We ran ωB97M-V/SMD//B3LYP-D4 with no outer waters and a literature proton hydration energy on the aqueous equilibrium [Ti(H2O)7]⁴⁺ ⇌ [Ti(OH)(H2O)5]³⁺ + H2O + H⁺ (remark: this method missed its lab check; the method's mean absolute error on like measurements is 4.1 log units) and found that its pKa value at 25 °C is -25.8 and its standard free energy of reaction (ΔG°_r, 25 °C) is -147.4 kJ/mol. When a Si vacancy (VSi) in hafnium(IV) silicate (space group I41/amd) (charge +1, spin 3/2, about Cs symmetry, nucleus: O with 1 O at 1.31 Å and 2 Hf at 2.21 to 2.84 Å, 6.54 Å from the atom with the most spin) is calculated with PBEsol on HSE06 geometries (remark: this charge is never the stable one; a lower, rearranged state exists; the state is in doubt; the ground state is unsure), the isotropic ¹⁷O HFCC is -5.87 MHz, the axial component of the ¹⁷O hyperfine tensor, (A∥ − A_iso)/2 is -27.9 MHz and the Voronoi atomic spin population ρ is 0.500 electrons. When Nb(CH3)3Cl2 + SiH4 → Nb(SiH3)(CH3)2Cl2 + CH4 (silylation, gas phase) is calculated with r²SCAN-D4//ωB97X-D3(BJ) (remark: not checked against measurements), the enthalpy of activation at 298 K (singlet pathway, from separated reactants) is 99.3 kJ/mol. We ran optB88-vdW//r²SCAN+rVV10 on tetrakis(ethylmethylamido)hafnium adsorbed on a full inhibitor layer of butanethiol (bound by BuSH → C4H9S* + ½ H2; 5.7 per nm²), less one molecule per cell, on bare Ru(0001) (1.57 nm² cell) (remark: not checked against measurements) and found that its E_ads of the molecule (negative = bound) is -1.01 eV. When the O atom (of those within 4 Å) whose 1s level changes most at interstitial H (charge -1) in amorphous InGaZnO4 is calculated with r²SCAN ΔSCF (remark: not checked against measurements; a learned potential made the glass; without the cell's charged background, about 0.2 eV higher per unit of positive charge; some sites aren't minima in HSE06; some sites include a lasting rearrangement of the glass; most sites probably have a lower form), the O 1s core-level shift (CLS) averaged over the 5 sites with 2 In, 1 Ga and 1 Zn as bonded neighbours, referenced to the mean O binding energy in the defect-free film is -0.36 eV, the average O 1s binding energy shift of the 3 O atoms coordinated by 3 In, with respect to the O average in the defect-free film is -0.89 eV, the O 1s core-level binding energy shift relative to the O average in the defect-free film, averaged over the 3 sites bonded to 1 In and 2 Ga is 0.43 eV, the O 1s core-level shift (CLS) averaged over the 4 sites with 1 In, 1 Ga and 1 Zn as bonded neighbours, referenced to the mean O binding energy in the defect-free film is -0.40 eV and the O 1s core-level shift (CLS) averaged over the 16 sites with 1 In, 1 Ga and 2 Zn as bonded neighbours, referenced to the mean O binding energy in the defect-free film is -0.04 eV. We ran r²SCAN+rVV10 on Pca2_1 ZrO2:(Al,Si) with 6.25% Al and 3.12% Si on the cation sublattice and 1.56% charge-compensating V_O on the O sublattice (unstressed, disorder represented by a single Zr29Al2SiO63 quasirandom cell) (remark: the polar phase is strongly distorted) and found that its mass per unit volume is 5.811 g cm⁻³ and its effective polar phonon wavenumber is 268 cm⁻¹. We ran PBEsol ΔSCF on r²SCAN+rVV10 geometries on a Zn atom (bonded to 2 C, and to 2 Si and 2 Ti of the surface) of intact adsorbed ZnEt2 on clean C54 TiSi2(001) surface (coverage = 0.64/nm2) (remark: not checked against measurements; the thin slab distorts; the surface is metastable, as it has a lower form) and found that its core-level Zn 2p3/2 binding-energy shift (relative to Zn bonded to 2 C in gaseous ZnEt2, after adding the adsorbate-free surface's work function) is -3.01 eV. When an O atom (neighbours Zn at 1.96 Å (which has 4 O), Zn at 2.02 Å (5 O), In at 2.13 Å (6 O), In at 2.16 Å (6 O)) in amorphous phase of In-Ga-Zn-O with 5:1:3 cation stoichiometry (sample 2, generated by quenching, no defect introduced, smeared by 1 eV, energy axis anchored to the peak position measured for ZnO) is calculated with r²SCAN with a full core hole (remark: not checked against measurements; a learned potential made the glass), the O K-edge σ_abs at peak 1 of 2 is 0.86 Mb and the O K-edge XANES peak height (absolute cross section, 2nd of 2 peaks) is 0.99 Mb.